monoclinic NbTaO<sub>5</sub> (P2<sub>1</sub>/m) | GGA-PBEsol | calculated energy band gap 1.80 eV
tetragonal Ga<sub>2</sub>YLaO<sub>6</sub> (I-42m) | optB88-vdW | calculated energy band gap 3.73 eV
monoclinic Al<sub>4</sub>Rh<sub>3</sub> (Cm) | GGA-PBEsol | calculated energy band gap 0.00 eV
rhombohedral GaBiS<sub>3</sub> (R3c), P = 0.5 GPa | PBE0@PBE | calculated energy band gap 1.96 eV